Calculated properties

a 5-atom Sb cluster on α-cristobalite SiO2(101) with 2.4 OSiMe3 and 2.4 OH per nm², lowest form found, unreacted with the surface by r2SCAN+rVV10 (remark: this method missed its lab check; an atom lies within the surface) → average binding energy per atom of the supported cluster, free-atom reference (positive = bound) 2.25 eV, E_3 + E_2 − E<sub>N</sub> (adsorbed clusters, N the total number of atoms) 2.40 eV
cluster of 6 Co atoms on a MoTe<sub>2</sub> monolayer, most stable configuration found, no reaction with the surface by r2SCAN+rVV10 (remark: this method missed its lab check; an atom lies within the surface; a larger cell may hold a lower, longer shape; rests on an intact structure that is metastable against reacting with the surface) → average binding energy per atom of the supported cluster, free-atom reference (positive = bound) 2.93 eV
a 4-atom Mn cluster on bare Si(100), with buckled dimers (p(2×2)), lowest form found, unreacted with the surface by rev-vdW-DF2 (remark: the same calculation in r2SCAN+rVV10 missed its lab check; its magnetic state differs between methods; the flat form isn't level) → average binding energy per atom of the supported cluster, free-atom reference (positive = bound) 3.11 eV
Sn cluster with 5 atoms on Ir(111), most stable configuration found, no reaction with the surface by PBEsol (remark: the same calculation in r2SCAN+rVV10 missed its lab check; the program warned about an electronic state) → average binding energy per atom of the supported cluster, free-atom reference (positive = bound) 5.01 eV